Simulation summary

| Compound | Space group | System | Method | Remark | Result | measured |
|---|---|---|---|---|---|---|
| cubic aluminium antimonide | - | - | r2SCAN | - | modulus of rigidity 33 GPa; Young's modulus (Y) 82 GPa | shear modulus 33 GPa (polycrystal, 298 K), Young's modulus 83 GPa (polycrystal, 298 K) |
| LaCu2In | Fm-3m | - | r2SCAN | - | S adsorption energy (r2SCAN) -3.712 eV | - |
| (101)-oriented dizirconium silicide surface | No. 140 | - | r2SCAN | - | electron work function 3.26 eV | - |
| alpha-quartz SiO2 | P3221 | - | r2SCAN, of the electrons alone, at long wavelengths | - | n 1.543; refractive index anisotropy (Δn) 0.009 | refractive index 1.553 (quartz, at 589.3 nm, 293 K), size of the birefringence 0.0087 (quartz, single crystal, at 1053 nm) |
| In2GeSe4 | No. 12 | neutral Se vacancy (VSe) | r2SCAN+rVV10 | - | vacancy-induced change in total magnetic moment 0.00 μB | - |
| CsY3O5 | No. 62 | - | r2SCAN+rVV10 | - | density 5.09 g/cc; energy relative to the most stable decomposition products 23 meV atom⁻¹; E_coh 6.59 eV/atom | - |
| Ti4GaN2 | No. 63 | Cl in an interstitial position (Cl_i) | r2SCAN | with one N atom pushed out of its site | relaxation volume of one Cl interstitial 22.1 Å³ | - |
| Ba2CuWO6 | I4/mmm | (213) surface | r2SCAN | may be polar | E_surf 0.96 J/m² | - |
| NpCuGe | No. 194 | - | r2SCAN | - | maximum on-site magnetic moment 3.73 μB; saturation magnetisation μ_0M_s 0.78 T; abs(P(EF)) 86 %; energetic preference for ferromagnetism over the lowest-lying alternative ordering 25 meV per magnetic atom | - |
| Sr23CuSn4O32 | No. 10 | - | r2SCAN | - | mean sound velocity (Debye average) 3.54 km/s; highest acoustic velocity v_max over all propagation directions 5.94 km/s; minimum sound velocity over all directions 2.81 km/s; acoustic impedance Z (polycrystal) 27.9 MRayl; Cahill–Watson–Pohl κL,min at T = 300 K 0.89 W m-1 K-1 | - |
| Be2Si2AsP3 | No. 5 | - | HSEsol | - | calculated smallest direct gap 1.66 eV; density 2.98 g/cc; energy relative to the most stable decomposition products 4 meV atom⁻¹ | - |
| Y3CoO6 | No. 36 | - | r2SCAN+U | - | density 5.28 g/cc; energy relative to the most stable decomposition products 28 meV atom⁻¹ | - |
| Ca8Ta11SbO38 | No. 3 | - | r2SCANh | - | ΔEf -3.11 eV/atom | - |
| MgZn2N2 | P-3m1 | - | r2SCAN | - | density 5.60 g/cc; energy relative to the most stable decomposition products 30 meV atom⁻¹; E_coh 3.17 eV/atom | - |
| Ga7AlO12 | P-1 | metal: Al, role: anode | HSE06 | - | mean discharge potential against aluminum with a lower cut-off of 0.05 V 1.00 V; aluminum storage capacity with a lower cutoff voltage of 0.05 V 796 mAh/g; volume expansion on discharge to 0.05 V vs. Al metal 48 % | - |
| BaZn(CO3)2 | R-3 | - | r2SCAN | - | total magnetic moment per atom 0.00 μB/atom | - |